| crystal | functional | remark | result |
|---|---|---|---|
| amorphous B41H23N21Si15 at 1.974 g/cm³ | r2SCAN+rVV10 | a learned potential made the glass | elastic modulus 107 GPa; average number of nearest neighbors per atom 4.09; mean nearest-neighbour bond distance 1.739 Å; energy of formation from the elements -0.335 eV/atom; p 1.5 GPa |
| amorphous C:H (93 at.% C and 7 at.% H, 2.408 g/cc) | r2SCAN+rVV10 | a learned potential made the glass | elastic modulus 317 GPa; average number of nearest neighbors per atom 3.21; mean nearest-neighbour bond distance 1.447 Å; energy of formation from the elements 0.523 eV/atom; p 4.7 GPa |
| amorphous Si34N29B28H9 at 2.519 g/cm³ | r2SCAN+rVV10 | a learned potential made the glass | elastic modulus 167 GPa; average number of nearest neighbors per atom 3.70; mean nearest-neighbour bond distance 1.840 Å; energy of formation from the elements -0.383 eV/atom; p 4.1 GPa |
| amorphous Si:H (58 at.% Si and 42 at.% H, 1.881 g/cc) | r2SCAN+rVV10 | a learned potential made the glass | elastic modulus 56.5 GPa; average number of nearest neighbors per atom 3.98; mean nearest-neighbour bond distance 2.338 Å; energy of formation from the elements 0.170 eV/atom; p 1.9 GPa |
| amorphous SiN:H (31 at.% Si, 43 at.% N and 26 at.% H, 2.112 g/cc) | r2SCAN+rVV10 | a learned potential made the glass | elastic modulus 99.8 GPa; mean nearest-neighbour bond distance 1.758 Å; energy of formation from the elements -0.789 eV/atom; p -1.5 GPa |
| amorphous B73H27 at 2.136 g/cm³ | r2SCAN+rVV10 | a learned potential made the glass | elastic modulus 247 GPa; average number of nearest neighbors per atom 6.25; mean nearest-neighbour bond distance 1.768 Å; energy of formation from the elements 0.155 eV/atom; p 13 GPa |
| amorphous SbTe9 | r2SCAN+rVV10 | a learned potential made the glass | elastic modulus 20.1 GPa; average number of nearest neighbors per atom 2.39; energy of formation from the elements 0.0925 eV/atom |
| amorphous Si54H46 at 1.951 g/cm³ | r2SCAN+rVV10 | a learned potential made the glass | elastic modulus 63.1 GPa; average number of nearest neighbors per atom 4.00; mean nearest-neighbour bond distance 2.322 Å; energy of formation from the elements 0.176 eV/atom; p 4.1 GPa |
| amorphous B60H20Si20 at 1.892 g/cm³ | r2SCAN+rVV10 | a learned potential made the glass | elastic modulus 113 GPa; average number of nearest neighbors per atom 5.38; mean nearest-neighbour bond distance 1.891 Å; energy of formation from the elements 0.180 eV/atom; p -1.4 GPa |
| amorphous C40B30N30 at 3.372 g/cm³ | r2SCAN+rVV10 | a learned potential made the glass | elastic modulus 691 GPa; average number of nearest neighbors per atom 3.78; mean nearest-neighbour bond distance 1.521 Å; energy of formation from the elements -0.00360 eV/atom; p 32 GPa |
| amorphous Si43N31H26 at 1.986 g/cm³ | r2SCAN+rVV10 | a learned potential made the glass | elastic modulus 81.5 GPa; mean nearest-neighbour bond distance 1.903 Å; energy of formation from the elements -0.485 eV/atom; p -2.2 GPa |
| amorphous C47Si46H7 at 2.418 g/cm³ | r2SCAN+rVV10 | a learned potential made the glass | elastic modulus 203 GPa; mean nearest-neighbour bond distance 1.930 Å; energy of formation from the elements 0.224 eV/atom; p -11 GPa |
| amorphous C64B31H5 at 2.621 g/cm³ | r2SCAN+rVV10 | a learned potential made the glass | elastic modulus 402 GPa; average number of nearest neighbors per atom 3.86; mean nearest-neighbour bond distance 1.579 Å; energy of formation from the elements 0.448 eV/atom; p 6.7 GPa |
| amorphous C:H (80 at.% C and 20 at.% H, 2.097 g/cc) | r2SCAN+rVV10 | a learned potential made the glass | elastic modulus 208 GPa; average number of nearest neighbors per atom 3.16; mean nearest-neighbour bond distance 1.442 Å; energy of formation from the elements 0.404 eV/atom; p 3.5 GPa |
| amorphous SiC0.149 (2.475 g/cc) | r2SCAN+rVV10 | a learned potential made the glass | elastic modulus 134 GPa; mean nearest-neighbour bond distance 2.247 Å; energy of formation from the elements 0.272 eV/atom; p -0.20 GPa |
| amorphous Si:H (73 at.% Si and 27 at.% H, 2.134 g/cc) | r2SCAN+rVV10 | a learned potential made the glass | elastic modulus 83.8 GPa; average number of nearest neighbors per atom 3.99; mean nearest-neighbour bond distance 2.336 Å; energy of formation from the elements 0.217 eV/atom; p 2.7 GPa |
| amorphous Si79N21 at 2.633 g/cm³ | r2SCAN+rVV10 | a learned potential made the glass | elastic modulus 145 GPa; average number of nearest neighbors per atom 3.80; mean nearest-neighbour bond distance 2.148 Å; energy of formation from the elements -0.138 eV/atom; p 2.6 GPa |
| amorphous SiC0.867N0.356 (2.355 g/cc) | r2SCAN+rVV10 | a learned potential made the glass | elastic modulus 190 GPa; mean nearest-neighbour bond distance 1.858 Å; energy of formation from the elements 0.0473 eV/atom; p -7.5 GPa |
| amorphous C:H (78 at.% C and 22 at.% H, 2.841 g/cc) | r2SCAN+rVV10 | a learned potential made the glass | elastic modulus 568 GPa; average number of nearest neighbors per atom 3.71; mean nearest-neighbour bond distance 1.509 Å; energy of formation from the elements 0.427 eV/atom; p 20 GPa |
| amorphous BN (atomic ratio B:N = 76:24, 2.156 g/cc) | r2SCAN+rVV10 | a learned potential made the glass | elastic modulus 228 GPa; average number of nearest neighbors per atom 4.37; mean nearest-neighbour bond distance 1.672 Å; energy of formation from the elements -0.255 eV/atom; p -1.7 GPa |
| amorphous SiB2.125 (2.172 g/cc) | r2SCAN+rVV10 | a learned potential made the glass | elastic modulus 173 GPa; average number of nearest neighbors per atom 5.14; mean nearest-neighbour bond distance 1.953 Å; energy of formation from the elements 0.308 eV/atom; p -6.3 GPa |
| amorphous SiCN:H (30 at.% Si, 19 at.% C, 21 at.% N and 30 at.% H, 1.930 g/cc) | r2SCAN+rVV10 | a learned potential made the glass | elastic modulus 97.2 GPa; mean nearest-neighbour bond distance 1.818 Å; energy of formation from the elements -0.361 eV/atom; p -2.9 GPa |
| amorphous Si–Na–B–Ba–O (15.5 at.% Si, 12.9 at.% Na, 9.5 at.% B, 5.2 at.% Ba and 56.9 at.% O) | r2SCAN+rVV10 | a learned potential made the glass | elastic modulus 43.8 GPa; mean coordination of the cations 4.65; mean nearest-neighbour bond distance 2.095 Å; energy of formation from the elements -2.75 eV/atom |
| amorphous C:H (56 at.% C and 44 at.% H, 2.476 g/cc) | r2SCAN+rVV10 | a learned potential made the glass | elastic modulus 387 GPa; average number of nearest neighbors per atom 3.85; mean nearest-neighbour bond distance 1.498 Å; energy of formation from the elements 0.249 eV/atom; p 33 GPa |